{"compound": "rhombohedral NbBiBa₂O₆", "space_group": "R3̄", "system": "-2% biaxial strain in the (0001) plane", "method": "r2SCAN+D3(BJ)-ATM", "elastic strain energy [meV/atom]": 9.129, "half-trace of the in-plane stress tensor (compression negative) [GPa]": -4.610}
{"compound": "rhombohedral Al₄In₃P₇", "space_group": "R3m", "system": "+1.2% uniaxial strain along [1-100]", "method": "DFT (PBEsol)", "elastic strain energy [meV/atom]": 1.052, "uniaxial stress (tension positive) [GPa]": 1.257}
{"compound": "orthorhombic ZnCdSeTe", "space_group": "Pmm2", "system": "+2% biaxial strain in the (001) plane", "method": "SOGGA", "elastic strain energy [meV/atom]": 3.278, "half-trace of the in-plane stress tensor (compression negative) [GPa]": 1.010}
{"compound": "orthorhombic PdF₄ (palladium tetrafluoride)", "space_group": "Fdd2", "system": "+2.4% biaxial strain in the (001) plane", "method": "optB88-vdW", "elastic strain energy [meV/atom]": 4.457, "half-trace of the in-plane stress tensor (compression negative) [GPa]": 2.372}
{"compound": "rhombohedral SnZn₂SiO₆", "space_group": "R3", "system": "+1.2% biaxial strain in the (11-20) plane", "method": "r2SCAN+rVV10", "elastic strain energy [meV/atom]": 3.328, "half-trace of the in-plane stress tensor (compression negative) [GPa]": 4.493}
{"compound": "monoclinic SnGeSe₄", "space_group": "C2/m", "system": "+1.5% biaxial strain in the (100) plane, other dimensions held", "method": "BEEF-vdW", "elastic strain energy [meV/atom]": 4.176, "half-trace of the in-plane stress tensor (compression negative) [GPa]": 1.600}
{"compound": "zinc-blende GaSb", "space_group": "F-43m", "system": "-2% biaxial strain in the (001) plane", "method": "mBEEF", "elastic strain energy [meV/atom]": 2.844, "half-trace of the in-plane stress tensor (compression negative) [GPa]": -0.989}
{"compound": "L12 Mn₃Ge", "space_group": "Pm3̄m", "system": "+2% biaxial strain in the (001) plane, other dimensions held", "method": "HSEsol", "remark": "doubtful", "elastic strain energy [meV/atom]": 6.392, "half-trace of the in-plane stress tensor (compression negative) [GPa]": 3.200}
{"compound": "ε-indium monoselenide", "space_group": "P6̄m2", "system": "-3% uniaxial strain along [0001], other dimensions held", "method": "PET-MAD-S 1.6+D3(BJ) (machine-learned potential)", "elastic strain energy [meV/atom]": 3.778, "uniaxial stress (tension positive) [GPa]": -1.453}
{"compound": "tetragonal BeS (beryllium sulphide)", "space_group": "P4₂/mnm", "system": "+4.5% biaxial strain in the (001) plane, other dimensions held", "method": "PET-MAD-S 1.6 (machine-learned potential)", "elastic strain energy [meV/atom]": 35.37, "half-trace of the in-plane stress tensor (compression negative) [GPa]": 7.727}
{"compound": "B1 magnesium selenide", "system": "+5.4% shear strain between [110] and [001]", "method": "PET-OMAD-S (machine-learned potential)", "elastic strain energy [meV/atom]": 7.354, "shear stress τ [GPa]": 2.163}
{"compound": "trigonal SnTiS₄", "space_group": "P3̄m1", "system": "+0.75% biaxial strain in the (0001) plane", "method": "MACE-MPA-0+D3(BJ) (machine-learned potential)", "elastic strain energy [meV/atom]": 1.215, "half-trace of the in-plane stress tensor (compression negative) [GPa]": 1.254}
{"compound": "tetragonal CsFrAt₂", "space_group": "P4/mmm", "system": "+0.8% biaxial strain in the (001) plane", "method": "r2SCAN+rVV10+SOC", "elastic strain energy [meV/atom]": 0.521, "half-trace of the in-plane stress tensor (compression negative) [GPa]": 0.201}
{"compound": "antiperovskite Sr₃NSb", "space_group": "Pm3̄m", "system": "-2% biaxial strain in the (001) plane", "method": "DFT (PBEsol)", "elastic strain energy [meV/atom]": 9.100, "half-trace of the in-plane stress tensor (compression negative) [GPa]": -2.713}
{"compound": "β-gallium(III) oxide", "space_group": "C2/m", "system": "+3% biaxial strain in the (010) plane", "method": "PET-OMAD-S (machine-learned potential)", "elastic strain energy [meV/atom]": 19.59, "half-trace of the in-plane stress tensor (compression negative) [GPa]": 9.432}
{"compound": "Pb4Se2STe", "space_group": "Cm", "system": "+2% uniaxial strain along [001], other dimensions held", "method": "r2SCAN meta-GGA", "elastic strain energy [meV/atom]": 1.534, "uniaxial stress (tension positive) [GPa]": 0.778}
{"compound": "orthorhombic MgCa₃O₄", "space_group": "Cmmm", "system": "+1.6% uniaxial strain along [001], other dimensions held", "method": "r2SCAN meta-GGA", "elastic strain energy [meV/atom]": 2.275, "uniaxial stress (tension positive) [GPa]": 3.524}
{"compound": "rhombohedral Ga₃BP₄", "space_group": "R3m", "system": "-1% uniaxial strain along [0001]", "method": "GFN1-xTB (tight binding)", "elastic strain energy [meV/atom]": 0.959, "uniaxial stress (tension positive) [GPa]": -1.538}
{"compound": "monoclinic Ag₅YBa₂S₆", "space_group": "C2/m", "system": "+1% biaxial strain in the (010) plane, other dimensions held", "method": "DFT (PBEsol)", "elastic strain energy [meV/atom]": 1.999, "half-trace of the in-plane stress tensor (compression negative) [GPa]": 1.412}
{"compound": "Na2LiTaS4", "space_group": "P-42m", "system": "+2% uniaxial strain along [100]", "method": "PET-OMat-S+D3(BJ) (machine-learned potential)", "elastic strain energy [meV/atom]": 1.158, "uniaxial stress (tension positive) [GPa]": 0.528}
{"compound": "rhombohedral B₂PSb", "space_group": "R3m", "system": "+3% biaxial strain in the (0001) plane", "method": "r2SCAN meta-GGA", "elastic strain energy [meV/atom]": 25.09, "half-trace of the in-plane stress tensor (compression negative) [GPa]": 8.577}
{"compound": "cubic WBaF₆", "space_group": "Fm3̄m", "system": "+1% uniaxial strain along [001]", "method": "SevenNet-l3i5 (machine-learned potential)", "elastic strain energy [meV/atom]": 0.794, "uniaxial stress (tension positive) [GPa]": 0.974}
{"compound": "monoclinic GeSiN₂O", "space_group": "Cm", "system": "+1.5% biaxial strain in the (001) plane, other dimensions held", "method": "r2SCAN meta-GGA", "elastic strain energy [meV/atom]": 5.035, "half-trace of the in-plane stress tensor (compression negative) [GPa]": 4.538}
{"compound": "rhombohedral Ga₂In₃P₄Sb", "space_group": "R3m", "system": "+0.8% biaxial strain in the (0001) plane", "method": "HSE06 hybrid DFT", "elastic strain energy [meV/atom]": 1.374, "half-trace of the in-plane stress tensor (compression negative) [GPa]": 1.070}
{"compound": "monoclinic AgCuB₂S₂Se₂", "space_group": "C2", "system": "+1.6% biaxial strain in the (010) plane, other dimensions held", "method": "DFT-LDA", "elastic strain energy [meV/atom]": 5.994, "half-trace of the in-plane stress tensor (compression negative) [GPa]": 3.655}
{"compound": "monoclinic GaAlIn₂P₃As", "space_group": "Cm", "system": "-1% biaxial strain in the (010) plane", "method": "GFN1-xTB (tight binding)", "elastic strain energy [meV/atom]": 1.709, "half-trace of the in-plane stress tensor (compression negative) [GPa]": -1.174}
{"compound": "rhombohedral AlB₄N₅", "space_group": "R3m", "system": "-0.5% biaxial strain in the (0001) plane", "method": "r2SCAN meta-GGA", "elastic strain energy [meV/atom]": 1.032, "half-trace of the in-plane stress tensor (compression negative) [GPa]": -4.242}
{"compound": "K2TlTaSe4", "space_group": "I-42m", "system": "-1.2% biaxial strain in the (001) plane", "method": "r2SCAN meta-GGA", "elastic strain energy [meV/atom]": 1.259, "half-trace of the in-plane stress tensor (compression negative) [GPa]": -0.534}
{"compound": "rhombohedral MgGeN₂ (magnesium germanium nitride)", "space_group": "R3m", "system": "+1% uniaxial strain along [0001]", "method": "DFT (PBEsol)", "elastic strain energy [meV/atom]": 1.006, "uniaxial stress (tension positive) [GPa]": 2.755}
{"compound": "cubic Fe₃V", "space_group": "Pm3̄m", "system": "+1% uniaxial strain along [111], other dimensions held", "method": "CHGNet 0.3.0 (machine-learned potential)", "elastic strain energy [meV/atom]": 0.971, "uniaxial stress (tension positive) [GPa]": 2.251}
{"compound": "monoclinic Sr₄As₂ClBr", "space_group": "P2/m", "system": "-1% biaxial strain in the (100) plane", "method": "DFT (PBEsol)", "elastic strain energy [meV/atom]": 1.296, "half-trace of the in-plane stress tensor (compression negative) [GPa]": -0.676}
{"compound": "α-tellurium dioxide", "system": "-2% biaxial strain in the (110) plane", "method": "r2SCAN meta-GGA", "elastic strain energy [meV/atom]": 4.993, "half-trace of the in-plane stress tensor (compression negative) [GPa]": -2.875}